Simulation summary

A tellurium–gallium defect pair (Te_As–Ga_As) in gallium arsenide (GaAs) (charge -1, atom: Ga with 4 Ga at 2.35 to 2.36 Å, part of the defect) was studied in r2SCAN, where its ground-state q_Bader(Ga) equals -0.05 e and its Bader charge difference Δq of Ga (defective minus pristine crystal) equals -0.72 e. the gas-phase dissociative ionization e⁻ + Hf(NMe2)3(OAc) → Hf(NMe2)3 + OAc⁺ (rearranged) + 2 e⁻ was studied in ωB97M-V//ωB97X-D3(BJ) (remark: not checked against measurements), where its thermodynamic energy threshold E_thr at 0 K equals 13.64 eV. A neutral Bi atom on As's site in clean GaAs(110) surface (periodic surface cell, 1.35 nm²) was studied in r2SCAN+rVV10, where its Bader atomic charge of Bi in layer 1 equals -0.17 e, its Bader charge of Bi in the second atomic layer equals -0.34 e, its third-layer Bi Bader charge equals -0.37 e, its Bader charge of Bi in layer 4 equals -0.35 e and its q_Bader(Bi), sixth atomic layer equals -0.37 e. Within harmonic transition-state theory on optB88-vdW//rev-vdW-DF2, the reaction SiH3CH3* → CH3* + SiH3* on Si-terminated Mo3Si(110) precovered with 7.4 Br per nm² (1.35 nm² cell) (remark: the same calculation in rev-vdW-DF2 missed its lab check on clean surfaces' barriers; the layer rearranges into a higher form than its reference, and a lower one may exist; an adsorbed state may be short-lived) is found to have a log10 of the reverse rate constant in s⁻¹ at 300 °C, per site at unit coverages of 11.6.